At the r²SCAN level, TaW3Co8 in P-4m2 shows a calculated band gap of 0.00 eV.

At the MACE-MPA-0 (machine-learned potential) level, cubic antiperovskite Ba3SnO (uniaxially strained by +1.5% along [001]) (remark: without LO-TO splitting) shows a highest zone-center phonon of 134 cm-1.

At the GGA-PBEsol level, Hf2Zr2C2SeS in P-6m2 (P-6m2-type order, 32% pairs of dissimilar atoms) shows a calculated band gap of 0.00 eV.

At the HSE level, Cd2HgZnTe4 in Cm (shear strain of +3% between the [001] and [010] directions) shows a calculated smallest direct gap of 1.073 eV, an energy relative to the unstrained cell of 1.775 meV/atom and a shear stress of 0.562 GPa.

At the r²SCAN level, pyrochlore calcium pyrotantalate (uniaxially strained by -0.8% along [111]) shows an electron effective mass of 0.70 m_e.

At the SevenNet-0 (machine-learned potential) level, HfVO4 in P4/nmm (remark: without LO-TO splitting) shows a highest zone-center phonon of 689 cm-1.

At the PET-OMat-S (machine-learned potential) level, Cr2Cu5Ni in I4/mmm (remark: without LO-TO splitting) shows a highest zone-center phonon of 276 cm-1.

According to r2SCAN+D3(BJ)-ATM, C4H8N2O2Se in P-1 (biaxially strained by +1% in the (010) plane, cell otherwise fixed) has a calculated band gap of 2.61 eV.

According to GGA-PBEsol, KNaTa2O6 in Amm2 (+3% biaxial strain in the (100) plane) has a volume of 13.1 Å³/atom.

At the HSEsol+SOC level, RuCoAg2Al6 in P3m1 (biaxially strained by -3.6% in the (10-10) plane, cell otherwise fixed) shows a density of states within about 0.2 eV of the Fermi level of 0.260 states/eV per atom, an energy relative to the unstrained cell of 44.31 meV/atom and a mean in-plane stress, positive in tension of -13.85 GPa.

According to GGA-PBEsol, CrCo2Ir2ZnGa2 in P4mm has a density of states within about 0.2 eV of the Fermi level of 0.637 states/eV per atom, a spin polarisation near the Fermi level of 58.14 % and a largest spin moment on one atom of 1.913 μB.

According to r2SCAN+D3(BJ), VWS3Se in P3m1 (under an applied pressure of 4 GPa) has a magnetic moment of 0.15 μB/atom.